First-principles data

bare W(110), reaction [CHO2]* + MoCl5 → Cl* + [CHO2]MoCl4* at a full inhibitor layer of HCOOH (bound by HCOOH → CHO2* + ½ H2; 7.4 per nm²), 1.48 nm² cell, gas at 10 Pa by transition-state theory on rev-vdW-DF2//r2SCAN+rVV10 (remark: not checked against measurements; the product can fall back, so it assumes a further step that takes 1 s; with estimated vibrations) → log10 of the net rate per site in s⁻¹, ignoring competing reactions (250 °C) -5.3, log10 of the net rate per site in s⁻¹, ignoring competing reactions (400 °C) -6.1, log10 of the net rate per site in s⁻¹, ignoring competing reactions (550 °C) -7.5